BN (F-43m), coherent twin boundary on (111), a rotation twin, under 3% compressive strain along the plane's normal, counting the work against that constant stress by PBEsol on r2SCAN geometries → step in an electron's potential energy across the fault (going towards the cation face) 0.043 eV
dimer-reconstructed Si(100)-(2×1) surface with each dimer atom capped by one H, etch step H2O2(g) → H2O (near the surface, with no covalent bond to it) + O (on its neighbour Si), with the surface's Si-Si parted (the first reaction of H2O2 near the C-Si dimer bond of (*Si)2(*SiH)CH; C in place of the reacting Si atom), A = 1.18 nm² per surface cell by rev-vdW-DF2//r2SCAN+rVV10 (remark: not checked against measurements) → adsorption energy before reaction (negative if bound) -0.35 eV, reaction energy (from the separated reactants to the product) -2.17 eV
a-InGaZnO4 at a low density of 5.53 g/cm³, O atom (bonded to 1 In, 1 Ga and 1 Zn; 3.92 Å from the defect) at interstitial H (charge -1; as H on metal; nearest metals Ga at 1.6 Å, Zn at 2.0 Å, Ga at 2.6 Å, Zn at 3.1 Å and In at 3.2 Å) by r2SCAN (remark: not checked against measurements; a learned potential made the glass; usually not the lowest form at this charge; without the cell's charged background, about 0.2 eV higher per unit of positive charge; with the core hole its sign may differ) → initial-state O 1s binding-energy shift (relative to its element's mean in the defect-free film) -0.20 eV, initial-state O 1s binding-energy shift (relative to the same atom without the defect) -0.08 eV
clean Rh(111), Si atom (bonded to 3 C and Cl) of intact adsorbed SiMe3Cl, adsorbed at an areal density of 1.01/nm² by r2SCAN ΔSCF on r2SCAN+rVV10 geometries (remark: not checked against measurements; at best metastable, as a reacted form is lower) → core-level Si 2p3/2 binding-energy shift (relative to Si bonded to 3 C and Cl in gaseous SiMe3Cl, after adding the adsorbate-free surface's work function) -0.54 eV, initial-state part of the Si 2p3/2 shift (relative to Si bonded to 3 C and Cl in gaseous SiMe3Cl, after adding the adsorbate-free surface's work function) 1.33 eV, final-state (screening) part of the Si 2p3/2 shift (relative to Si bonded to 3 C and Cl in gaseous SiMe3Cl, after adding the adsorbate-free surface's work function) -1.87 eV
gaseous MoCl2(PMe3)⁻, anion of: dichloro(trimethylphosphine)molybdenum by ωB97M-V//ωB97X-D3(BJ) (remark: a ground state's spin is unsure) → ground-state spin multiplicity 6
an O vacancy with added N near the interface of orthorhombic Hf0.5Zr0.5O2(100) on amorphous SiO2, 0.7 Å into the orthorhombic Hf0.5Zr0.5O2 from interface 1 by HSE06 (remark: one site in one model) → net spin moment (charge state 0) 1 μB, length of the N atom's shortest bond, to Zr (charge state 0) 2.088 Å, intrinsic atomic orbital (IAO) charge of the N atom (charge state 0) -0.68 e, largest Hirshfeld spin of one atom, on N (charge state 0) 0.74 μB
alpha-quartz SiO2 (P3221), Al on Si's site, charge -1, C2 symmetry, atom: the defect's Al, with 4 O as neighbours by RPBE at r2SCAN's lattice → single-atom (Einstein) wavenumber (stiffest axis, with all other atoms held) 559 cm-1
bare GaN(10-10) surface, surface N atom (bonded to 3 Ga, and to C of the adsorbate; level with the adsorbate-free surface's top heavy atom) beside intact adsorbed acetic acid, adsorbed at an areal density of 1.01/nm² by r2SCAN ΔSCF on r2SCAN+rVV10 geometries (remark: its lab check passed, but had no case like this; at best metastable, as a reacted form is lower) → core-level N 1s binding energy (from the vacuum level of the adsorbate-free surface, calibrated to one measured line) 401.93 eV, core-level N 1s binding-energy shift (relative to the substrate's own line) 0.14 eV, initial-state part of the N 1s shift (relative to the substrate's own line) -0.30 eV, final-state (screening) part of the N 1s shift (relative to the substrate's own line) 0.44 eV
clean Ru(0001), reaction [C2H3N3]* + Ru(tmm)(CO)3 → [C2H3N3]Ru(tmm)(CO)2* + CO (Ru(tmm)(CO)3 = tricarbonyl(trimethylenemethane)ruthenium) at a full inhibitor layer of 1,2,4-triazole (bound by triazole → C2H3N3*; 3.8 per nm²), 1.57 nm² slab cell, gas phase at 10 Pa by transition-state theory on rev-vdW-DF2//r2SCAN+rVV10 (remark: not checked against measurements; from a constrained structure, not a true saddle; the separated products may be too high; with estimated vibrations) → log10 of the net rate per site in s⁻¹, ignoring competing reactions (150 °C) -15.1, log10 of the net rate per site in s⁻¹, ignoring competing reactions (250 °C) -12.5, log10 of the net rate per site in s⁻¹, ignoring competing reactions (350 °C) -10.6
rock salt AlN with Sc on 45.8% of the cation sites, stress-free, one quasi-random Al26Sc22N48 cell by r2SCAN+rVV10 → mean Bader charge of Al 2.52 e, mean Bader charge of Sc 1.89 e, mean Bader charge of N -2.23 e
COOH* fragmentation step giving CO* + OH* on an Ir(211) slab by RPBE//rev-vdW-DF2 (remark: not checked against measurements) → reaction energy (each species adsorbed separately) -1.04 eV
C1 Si1 (P63mc, hexagonal), 4H structure, (0001)[2-1-10] shear strain applied, other strain components free to relax by RPBE → true shear stress (at 1.4% shear strain) 2.18 GPa, true shear stress (at 3.5% shear strain) 5.43 GPa, true shear stress (at 7% shear strain) 10.7 GPa, true shear stress (at 10.5% shear strain) 15.5 GPa, true shear stress (at 14% shear strain) 19.9 GPa, true shear stress (at 17.5% shear strain) 23.7 GPa
I2 adsorbed on Ni/Si-terminated NiSi(111) by RPBE//rev-vdW-DF2 (remark: the same calculation in rev-vdW-DF2 missed its lab check; some starts fell apart, so it may be short-lived) → adsorption energy (negative if bound) -0.50 eV, formation energy (against HI(g) and H2(g)) -0.43 eV
rock-salt MgO, Zn interstitial (Zn_i) by r2SCAN → Bader charge of the Zn atom (defect charge +2) 1.01 e, Bader charge of the Zn atom (defect charge +1) 0.53 e, Bader charge of the Zn atom (defect charge 0) -0.02 e
CH3N adsorbed on the Si-terminated (112) surface of tetragonal MoSi2 by rev-vdW-DF2 → net Bader charge on the adsorbate -1.41 e, work function change on adsorption (one adsorbate per 1.24 nm²) -0.32 eV, highest harmonic wavenumber of the adsorbate 3001 cm-1
amorphous 1:1:2 indium-gallium-zinc oxide, O atom (neighbours Ga at 1.83 Å (which has 4 O), Zn at 1.87 Å (4 O), Zn at 1.93 Å (4 O)), defect-free, melt-quenched sample 4, broadened by 1 eV, energy scale aligned to the experimental peak of ZnO by r2SCAN with a full core hole (remark: not checked against measurements; a learned potential made the glass) → peak cross-section of the O K-edge absorption (1st of 2 peaks) 1.17 Mb, peak cross-section of the O K-edge absorption (2nd of 2 peaks) 0.58 Mb